crystal  symmetry  case  functional  remark  result
MgRhCu2  I-4m2  constrained to the MgAgCu2 lattice  mTASK  -  average DOS within approximately ±0.2 eV of the Fermi level 0.489 states/eV per atom; ⟨v_F⟩ 5.121 10⁵ m/s
Ca2HgNSb  P4/mmm  -  vdW-DF3-opt2  -  average DOS within approximately ±0.2 eV of the Fermi level 0.296 states/eV per atom
Ti3Ir2CoAl3  P-62m  -  mBEEF  -  average DOS within approximately ±0.2 eV of the Fermi level 0.456 states/eV per atom; spin polarisation near the Fermi level 12.76 %; maximum site-projected spin moment 0.637 μ_B
Al2BiAsTe4  P2/m  -  PBEsol  -  average DOS within approximately ±0.2 eV of the Fermi level 0.469 states/eV per atom
Y2AgSi  Fm-3m  -  HSE06  -  average DOS within approximately ±0.2 eV of the Fermi level 0.484 states/eV per atom; ⟨v_F⟩ 4.518 10⁵ m/s
Rh2Zn4GeSi  P-6m2  -  HSE06  -  average DOS within approximately ±0.2 eV of the Fermi level 0.159 states/eV per atom
InAlPSb  R3m  -  WC  -  average DOS within approximately ±0.2 eV of the Fermi level 0.067 states/eV per atom
Ti2V3C4  C2/m  at 12 GPa  r²SCAN+D3(BJ)  -  average DOS within approximately ±0.2 eV of the Fermi level 0.384 states/eV per atom
ScFeGa5  P4/mmm  -  PBEsol  -  average DOS within approximately ±0.2 eV of the Fermi level 0.440 states/eV per atom
La3RuZn2  P4/mmm  (001) biaxial strain, ε = -1.6%  AM05  -  average DOS within approximately ±0.2 eV of the Fermi level 1.053 states/eV per atom
In4GaPSb4  R3m  -  optB86b-vdW  -  average DOS within approximately ±0.2 eV of the Fermi level 0.045 states/eV per atom
Pt3Si2  R-3m  -  LDA  -  average DOS within approximately ±0.2 eV of the Fermi level 0.524 states/eV per atom
Ti4AsN2S  P-6m2  -  HSE12s  -  average DOS within approximately ±0.2 eV of the Fermi level 0.241 states/eV per atom
TiPt4Al3  P4/mmm  constrained to the TiRh4Al3 lattice  LDA  -  average DOS within approximately ±0.2 eV of the Fermi level 0.550 states/eV per atom
MoVSe4  P-6m2  -  PBEsol+SOC  -  average DOS within approximately ±0.2 eV of the Fermi level 0.271 states/eV per atom; maximum site-projected spin moment 0.831 μ_B; highest atom-resolved orbital moment m_L in absolute value 0.002 μ_B
Nb3CN2  Amm2  -  TM  -  average DOS within approximately ±0.2 eV of the Fermi level 0.248 states/eV per atom
TiNbNi2Zn2  P-3m1  -  AM05  -  average DOS within approximately ±0.2 eV of the Fermi level 0.437 states/eV per atom
Pt3Se4Te2  P3m1  P = 0.5 GPa  r²SCAN+D3(BJ)  -  average DOS within approximately ±0.2 eV of the Fermi level 0.286 states/eV per atom
Zn4S2SeTe  C2/m  -  LDA  -  average DOS within approximately ±0.2 eV of the Fermi level 0.191 states/eV per atom
Mn3CdN  Pm-3m  -  PBEsol  not the ground state  average DOS within approximately ±0.2 eV of the Fermi level 0.938 states/eV per atom; spin polarisation near the Fermi level -18.82 %; Hill-averaged shear modulus G_H 115.7 GPa; E_Hill 291.8 GPa; elastic stiffness constant C11 356.6 GPa; elastic stiffness constant C12 127.5 GPa
ZrVSn  P4/nmm  constrained to the ZrTiSn lattice  HISS  -  average DOS within approximately ±0.2 eV of the Fermi level 0.450 states/eV per atom
RuCoNiAl3  P4mm  (001) biaxial strain, ε = +2%  MS-B86bl  -  average DOS within approximately ±0.2 eV of the Fermi level 0.359 states/eV per atom; energy difference ΔE with respect to the unstrained lattice 10.03 meV atom⁻¹; direction-averaged in-plane stress σ_ip (positive for tension) 6.505 GPa
LaYSn2  P4/mmm  constrained to the LaYAl2 lattice  rMS-RPBEl  -  average DOS within approximately ±0.2 eV of the Fermi level 1.292 states/eV per atom; ⟨v_F⟩ 3.270 10⁵ m/s
Ta2CTe2  R-3m  constrained to the Ta2CSe2 lattice  LDA  -  average DOS within approximately ±0.2 eV of the Fermi level 0.197 states/eV per atom